crystal; theory; remark; result
single Ag atom adsorbed on Al(111) at a biaxial strain of −1.5%; RPBE; not checked against measurements; adatom migration barrier for hopping in the most favorable direction 0.065 eV
single Co adatom on Cu(111) with Zr in a quarter of its top layer; r2SCAN+rVV10; "not checked against measurements; the adatom is metastable, as it's lower once it enters or rearranges the surface; a lower route may have been missed; functionals disagree on its spin; the added element's arrangement is assumed"; "adatom migration barrier for hopping in the most favorable direction 0.547 eV; E_exch, barrier for swapping with a top-layer atom 0.698 eV"
one adsorbed Pd atom on an Mo(100) substrate; RPBE; the same calculation in r2SCAN+rVV10 missed its lab check on barriers; adatom migration barrier for hopping in the most favorable direction 0.579 eV
Al/Rh(111) (single adatom, 3% biaxial tensile strain); RPBE; "not checked against measurements; the program warned about an electronic state"; adatom migration barrier for hopping in the most favorable direction 0.224 eV